Simulation summary

Ca-Ta co-doped wurtzite AlN with 25% Ca and 12.5% Ta on the cation sites, stress-free, one quasi-random Al30Ca12Ta6N48 cell by r²SCAN+rVV10 (remark: this method missed its lab check) => thickness coupling coefficient kt² 22.0 %